First-principles data

compound  symmetry  case  method  remark  result
gaseous WMe  -  name: methyltungsten  binary-encounter-Bethe (BEB) theory on Hartree-Fock orbitals with an ωB97M-V threshold  not checked against measurements  Maxwellian-averaged ionization rate coefficient at an electron temperature of 2 eV 1.1e-15 m³/s; Maxwellian-averaged ionization rate coefficient at an electron temperature of 3 eV 5.8e-15 m³/s
Ir  Fm-3m, no. 225  kink in the A step (close-packed, with a square microfacet) on the (111) surface, unreconstructed, from the vicinal (15 13 23) surface with kinks 12.2 Å apart and terraces 8.9 Å wide, for the Ir atom with 11 neighbours within 3.25 Å  PBEsol  -  outward displacement from the bulk position normal to the vicinal surface 0.06 Å; average relative bond-length change Δd/d_bulk -0.2 %; ε_d − E_F (occupied states only) -3.60 eV
bare GaSb(110)  -  reaction In(CH3)3(g) → In(CH3)2* + CH3* (dissociative adsorption; In(CH3)2 goes to the Sb atom and CH3 to the Ga atom) at two bonded surface atoms (bare Ga and bare Sb), 1.58 nm² cell  r2SCAN+rVV10  -  zero-point vibrational energy (ZPVE) correction to the adsorption energy of the reactant before it reacts 0.02 eV; zero-point energy correction to the reaction energy from the separated reactants to the product 0.06 eV
O vacancy with added H and F near the interface of monoclinic HfO2(001) on amorphous SiO2  -  0.7 Å into the monoclinic HfO2 from interface 1  HSE06  one site in one model; shallow levels aren't counted  favored charge state at E_F = E_V of monoclinic HfO₂ 2 e; lowest-energy charge state with E_F at the CBM of monoclinic HfO₂ 0.00 e
octafluorocyclobutane adsorbed on bare Cu(100)  -  coverage 0.99 per nm², intact  r2SCAN+rVV10  -  Bader charge on the adsorbate (net, positive for electron loss) -0.09 e; change in work function on adsorption (ΔΦ) -0.22 eV
hydroxylated (0001) slab of wurtzite ZnO (bridging OH: 5.6 nm⁻²)  -  Cl atom (bonded to Si; accepting an H bond from O) of intact adsorbed SiH2Cl2, coverage 0.92 per nm²  r2SCAN ΔSCF on r2SCAN+rVV10 geometries  not checked against measurements; the slab has an unscreened polarization field; at best metastable, as a reacted form is lower; a bond of the surface opens  Cl 2p3/2 XPS chemical shift referenced to the Cl atom bonded to Si in the free SiH₂Cl₂ molecule -4.96 eV; Cl 2p3/2 BE shift, initial-state part (reference: Cl bonded to Si in gas-phase SiH₂Cl₂) -3.37 eV; screening contribution to the Cl 2p3/2 binding energy shift with respect to Cl bound to Si in gaseous SiH₂Cl₂ -1.59 eV
C  Fd-3m  Sn on C's site next to interstitial C, charge -2, Cs symmetry, local vibrational mode: the 3rd highest of 6 found about its light atoms, mostly of atoms other than the defect's C  PBEsol at r2SCAN's lattice  the defect has a further local mode, which wasn't calculated  harmonic wavenumber 1494 cm^-1
amorphous multicomponent oxide with In, Ga and Zn cations in a mole ratio of 3:2:1  -  O atom (bonded to 4 In; 3.01 Å from the defect) at interstitial H (charge +1; as a hydroxyl; nearest metals In at 2.3 Å, In at 2.5 Å, In at 2.6 Å, Zn at 2.7 Å and In at 2.8 Å)  r2SCAN  such values missed their lab check; a learned potential made the glass  nuclear quadrupole coupling constant C_Q of ¹⁷O -1.52 MHz; asymmetry η_Q of the quadrupole coupling tensor 0.16
cubic BN  -  Mg–H complex (Mg_B–Hᵢ), charge -2, atom: B with 1 H at 1.16 Å and 3 N at 1.52 to 1.58 Å, 1.2 Å from the defect  r2SCAN  -  net Bader charge on B in the ground state 2.12 e; Bader charge difference Δq of B (defective minus pristine crystal) -0.07 e
the gas-phase ligand exchange SiH2(CH3)(N(CH3)2) + Al(CH3)3 → SiH(CH3)2(N(CH3)2) + AlH(CH3)2  -  -  ωB97X-D3(BJ)  -  molar activation entropy from infinitely separated reactants along the singlet reaction path at 1 bar and 298 K -193.8 J/(mol K); vibrational zero-point component of Δ‡H on the singlet PES referenced to the separated reactants 13.0 kJ mol⁻¹
nitrogen diffusion along the (11-22)[1-100] symmetric tilt grain boundary in hexagonal close-packed ruthenium  -  -  r2SCAN  this method missed its lab check  N interstitial migration barrier along [1-100] 1.07 eV; N interstitial migration barrier along [11-2-3] 0.92 eV
reaction SiCH3* + H* → CH4* + Si* on Ni/Si-terminated NiSi(010) (axes b < a < c)  -  -  r2SCAN+rVV10//rev-vdW-DF2  the same calculation in rev-vdW-DF2 missed its lab check  activation energy relative to the separately adsorbed reactants 2.14 eV
Si(100)-p(2×2) (clean, buckled dimers)  -  band of the antisymmetric deformation of CH3 bonded to N (mixed with the antisymmetric deformation of CH3 bonded to C; scissor of CH2 bonded to C and N; 10 modes per cell) at the reacting site after the step Hf(NEtMe)4 → Hf(NEtMe)3* + NEtMe*, 1.2 nm² cell  r2SCAN+rVV10  not checked against measurements; the product may have lower forms  infrared band strength per cell for out-of-plane polarisation 16 km/mol
film of HfO₂ on SiO₂-covered Si(110)  -  O atom (bonded to 2 Si at 1.62 Å with an angle of 138°; 3.3 Å from the defect's centre; 0.3 Å into the amorphous HfO2 from the SiO2/HfO2 interface nearest the channel's lower face) at interstitial H (charge +1; 1.2 Å into the amorphous HfO2 from the SiO2/HfO2 interface nearest the channel's lower face) in a stack  HSE06 ΔSCF  atoms' shifts narrowly missed their lab check; one small model of the interface; includes this model's interface dipole  O 1s CLS vs. the average BE in the interior of the defect-free a-SiO₂ layer atop the channel 0.27 eV
S on the Al site at the metastable Al₃Sc(111)‖N-terminated wurtzite AlN(000-1) coincidence interface  -  substituting for Al 1.7 Å from the interface plane, one solute atom per 1.16 nm², matched at 4:13 surface cells, rotated by 13.9°, AlN strained by 3.2% and 3.2%  r2SCAN  not checked against measurements; an idealized interface, with no sites tried inside the AlN; the clean interface may be only metastable; the solute relaxes over 1 Å off that site  ΔE_seg from a substitutional site in bulk Al₃Sc (negative = attractive) -1.96 eV
elementary step SiH₂I₂* → SiH₂I* + I* on the Si termination of NbSi₂(10-12) at 16.3 nm⁻² F precoverage  -  1.53 nm² cell  harmonic transition-state theory on rev-vdW-DF2  this method missed its lab check on clean surfaces' barriers; the surface itself rearranges; the layer rearranges into a higher form than its reference, and a lower one may exist; an adsorbed state may be short-lived; the layer has a lower arrangement that the search missed; may include a further rebuilding of the surface; only an estimate, as no saddle converged  log10 of the reverse rate constant in s⁻¹ at 300 °C, per site at unit coverages 1.9
ZnTe (space group F-43m) doped with 5.6×10²⁰ cm⁻³ Cl occupying 3.12% of the Te sublattice  -  periodic array of neutral dopants, at the undoped r2SCAN+rVV10 lattice, no spin-orbit coupling  TASK on r2SCAN geometries  not checked against measurements  zone-folding-corrected Fermi velocity ratio v_F(doped)/v_F(undoped band) 0.91; spectral weight retained by the unfolded band at E_F 83 %; Cl contribution to the band at the Fermi level 3.6 %; pre-doping band weight on the replaced atom at E_F 1.4 %
(100)-oriented tetragonal ZrO₂ film (P42/nmc) sandwiched between short-circuited tantalum-terminated TaN(111) electrodes  -  8 cation planes thick, clamped to the polar phase's lattice, pseudocubic indices, fourfold axis in the plane along the polar phase's long axis, rock-salt TaN strained to fit the film, abrupt single-domain model  HSE06 band edges on the r2SCAN+rVV10 line-up  this method missed its lab check; an electrode reconstructed  n-type Schottky barrier height Φ_Bn (mean of the two interfaces) 0.94 eV; average p-type Schottky barrier height of the two interfaces 4.82 eV
aluminum nitride (AlN)  -  Ca–H complex (Ca_Al–Hᵢ), charge +1, spin 1/2, about C1 symmetry, nucleus: H with 1 N at 1.03 Å, part of the defect, 4.69 Å from the atom with the most spin  HSE06  -  ¹H A-tensor principal component of least magnitude -0.14 MHz; ¹H principal hyperfine coupling constant (intermediate in magnitude) -0.35 MHz; ¹H principal hyperfine coupling constant (largest in magnitude) 2.51 MHz
B_W in a-WSi₂  -  mean over sites  RPBE on r2SCAN geometries  not checked against measurements; a learned potential made the glass  energy of substitution with B and W chemical potentials taken from the bulk elements 1.74 eV
MnCl₂ (bulk)  R-3m  etch reaction MnCl2(s) + THF(g) → MnCl2(THF)(g)  rev-vdW-DF2//r2SCAN+rVV10  only r2SCAN+rVV10 has a lab check's verdict  overall reaction energy per removed atom 0.98 eV
magnesium oxide (MgO)  -  P at an interstitial site, charge -1, no free-carrier scattering, 1e20 defects/cm³  HSE06 (partly with r2SCAN force constants) + T-matrix and Boltzmann transport  the same calculation in r2SCAN missed its lab check on dopants that give free carriers; the defect's scattering is probably a little low  lattice thermal conductivity (LTC) at T = 200 K 42.3 W m⁻¹ K⁻¹; lattice thermal conductivity (LTC) at T = 400 K 25.7 W m⁻¹ K⁻¹; lattice thermal conductivity (LTC) at T = 600 K 18.2 W m⁻¹ K⁻¹
gallium nitride (GaN)  -  Mn–N complex (Mn_Ga–Nᵢ), charge +1, spin 2, about Cs symmetry, nucleus: N with 1 N at 1.27 Å, 1 Mn at 1.83 Å and 1 Ga at 1.89 Å, part of the defect, 1.83 Å from the atom with the most spin  r2SCAN on HSE06 geometries  a state with opposed spins is lower; not HSE06's ground state  ¹⁴N quadrupole coupling constant e²qQ/h -1.66 MHz; spin-up minus spin-down electron count in the atom's Voronoi cell 0.363 electrons
reaction Ru(acac)2(CO)2* + H* → Ru(acac)(CO)2* + Hacac* on Al-terminated RuAl(100)  -  Hacac: acetylacetone (enol), acac: acetylacetonate  rev-vdW-DF2  this method missed its lab check; the barrier may be too low, as DFT didn't follow the whole path; the barrier may be far too high, as the path may not begin at the reactant's lowest pose; only an estimate, as no saddle converged  activation energy relative to the separately adsorbed reactants 1.66 eV